Computed values

| Formula | Symmetry | System | Theory | Remark | Result |
|---|---|---|---|---|---|
| Zn substituting for one Si atom at a depth of 0.6 Å in Si-terminated C54 TiSi2(111) | - | unit cell with a < b < c | r²SCAN+rVV10 on rescaled rev-vdW-DF2 geometries | the same calculation in rev-vdW-DF2 missed its lab check on pure metals; the clean surface is partly reconstructed | substitution energy (Zn taken from solid Zn, Si returned to solid Si) 0.65 eV; segregation energy (from the like site 4.4 Å deep, negative if this site is favored) -0.21 eV |
| bare (001) surface of the monoclinic polymorph of WO3 | - | ordered monolayer of the phosphonic acid C12H24F3O3P (R-PO(OH)2 → RPO3H* + H*, R = 12,12,12-trifluorododecyl, H* on a surface anion), coverage 3.69 molecules nm⁻², 2 per surface cell | rev-vdW-DF2 | protons moved, so the layer isn't quite the equation's product | number of gauche bonds in the tails 0 per cell; mean number of bonds to the surface 1 per molecule; mean bond length from the molecule's O to the surface's W 2.18 Å |
| amorphous InGaZnO4 quenched at 3 K/ps | - | O atom (bonded to 3 In and 1 Ga; 3.86 Å from the defect) at an O vacancy holding one H (charge +1; as H on metal; the missing O was bonded to 2 In and 1 Ga; nearest metals Ga at 1.8 Å, In at 2.0 Å, In at 2.4 Å, Zn at 3.2 Å and Zn at 3.3 Å) | r2SCAN meta-GGA | not checked against measurements; a learned potential made the glass; without the cell's charged background, about 0.2 eV higher per unit of positive charge; with the core hole its sign may differ | initial-state O 1s binding-energy shift (relative to its element's mean in the defect-free film) 0.97 eV; initial-state O 1s binding-energy shift (relative to the same atom without the defect) 0.12 eV |
| 2H-MoTe2 | P63/mmc | Si on Mo's site, with the pure elements as reservoirs | rev-vdW-DF2 with HSE06 band edges | not checked against measurements | formation energy with Fermi level in mid gap 2.66 eV; most stable charge with Fermi level in mid gap -1 e |
| gaseous W(CO)5(N2)⁺ | - | doublet, cation of: pentacarbonyl(dinitrogen)tungsten | ωB97X-D3(BJ) | - | zero-point energy 1.321 eV |
| otherwise chlorine-terminated Si(001)-2×1 surface | - | reaction CH3* + H* → CH4(g) (recombinative desorption) at the two atoms of one dimer (Si-CH3 and Si-H), 2.36 nm² supercell | HSE06-D3(BJ)//r²SCAN+rVV10 with a ωB97M-V cluster correction | not checked against measurements; the reference surface relaxed to a lower form | reaction energy (to the separated products) 2.22 eV; reaction energy (to the adsorbed products, before desorption) 1.98 eV; desorption energy of the gaseous product 0.24 eV |
| the reaction C2H5* → C2H4* + H* on Al/Rh-terminated RhAl(110) | - | - | rev-vdW-DF2 | - | C-H distance in the transition state (breaking bond) 1.35 Å; magnitude of the transition state's imaginary frequency (rigid slab) 451 cm-1; net Bader charge on the adsorbate in the transition state -0.11 e; zero-point correction to the forward barrier -0.12 eV |
| amorphous SiO2 with 4.1 OH per nm² | - | tricarbonyl(trimethylenemethane)ruthenium adsorbed on a full inhibitor layer of 2,2,6,6-tetramethyl-3,5-heptanedione (enol) (bound by Hthd + OH* → C11H19O2* + H2O; 1.4 per nm²), less one molecule per cell,, 1.45 nm² cell | transition-state theory on optB88-vdW//r²SCAN+rVV10 | not checked against measurements; one patch of a glass that a learned potential made; the slab has a lower form; with estimated vibrations | Arrhenius activation energy of molecular desorption (250 °C) 0.92 eV; log10 of the rate constant of molecular desorption in s⁻¹ (150 °C) 6.6; log10 of the rate constant of molecular desorption in s⁻¹ (250 °C) 8.7; log10 of the rate constant of molecular desorption in s⁻¹ (350 °C) 10.1 |
| reaction Al(CH3CH(CH2)CH3)2Cl* → Al(CH3CH(CH2)CH3)Cl* + CH3CH(CH2)CH3* on Al-terminated θ-CuAl2(001) | - | - | rev-vdW-DF2 | this method puts whole depositions too far uphill | reaction energy (each species adsorbed separately) -0.10 eV |
| CaNiIn4 | Cmcm | r2SCAN structure, axes a < c < b | LAK | - | mean Fermi velocity 8.86 ×10⁵ m/s |
| monoclinic zirconium oxide | #14 | V_O-Ga_Zr associate, defect charge +1, O site with CN = 3, host d(O–Zr) = 2.05–2.16 Å | r2SCAN meta-GGA | such values missed their lab check | initial-state O 1s binding-energy shift from the perfect crystal (one atom 4.1 Å from the defect's centre) 0.55 eV; initial-state O 1s binding-energy shift from the perfect crystal (one atom 4.9 Å from the defect's centre) 0.46 eV |
| gaseous GeMe2(CF3) | - | name: dimethyl(trifluoromethyl)germanium | ωB97M-V without VV10//ωB97X-D3(BJ) | not checked against measurements | mean static electronic polarizability 11.1 Å³ |
| random substitutional bcc Mo0.5Ti0.5 alloy at the midpoint of the (110) GSFE curve for slip vector 1/2[1-11] | - | local composition same as the bulk alloy (unsegregated) | RPBE on r²SCAN geometries | not checked against measurements | generalized stacking fault energy 783 mJ/m² |
| Os2Al3 | #139 | single-crystalline, (111) top surface, I ∥ [1-10], specularity parameter p = 0 at all surfaces | r²SCAN + a Boltzmann size-effect model | not checked against measurements; its bulk resistivity comes from a calculation that missed its lab check | square-wire resistivity at 295 K (5 nm wide) 32.8 μΩ cm; square-wire resistivity at 295 K (10 nm wide) 21.4 μΩ cm; square-wire resistivity at 295 K (20 nm wide) 15.6 μΩ cm |
| the gas-phase ion-pair formation e⁻ + RuH2(CO) → RuH(CO)⁺ + H⁻ + e⁻ | - | - | r²SCAN-D4//ωB97X-D3(BJ) | not checked against measurements | thermochemical threshold energy at 0 K 10.41 eV |
| gas-phase ligand-exchange reaction CuCl + SiH2I2 → CuI + SiH2ClI | - | - | CCSD(T)//ωB97X-D3(BJ) | not checked against measurements; the saddle lies below the separated products; its basis overbinds saddles with such heavy atoms, so the barrier is probably too low | activation enthalpy at 298 K (from separated reactants, singlet path) -55.0 kJ/mol |